Calculations on one extra Ag atom in 7% F fluorosilicate glass (SiOF) (Fermi level at mid-gap) with DFT (r2SCAN) (remark: not checked against measurements; the glass is a bond-switching model) yield a lowest-energy charge state of 1 e. Calculations on P on As's site at the perfect screw dislocation in GaAs [F-43m] (Burgers vector 1/2⟨110⟩, line along ⟨110⟩, core structure: glide set, reconstructed with a double period, one defect per 16.0 Å of line) with HSE06 on r²SCAN geometries (remark: not checked against measurements) yield an equilibrium charge state q at the dislocation core for EF = E_VBM + Eg/2 of 0.00 e, a thermodynamically stable defect charge state in bulk, midgap Fermi level of 0.00 e and a charge transition level ε(0/-1) at the dislocation core, relative to the bulk VBM of 1.10 eV. Calculations on one extra Ti atom in 7% F fluorosilicate glass (SiOF) (Fermi level at mid-gap) with DD-PBE0 on r²SCAN geometries (remark: not checked against measurements; the glass is a bond-switching model) yield a lowest-energy charge state of 2 e. With DFT (r2SCAN), we obtain for an extra Tl atom in porous organosilicate glass (SiCOH) with two methyl groups to three Si (Fermi level at mid-gap) (remark: not checked against measurements; the glass is a bond-switching model) a lowest-energy charge state of 1 e.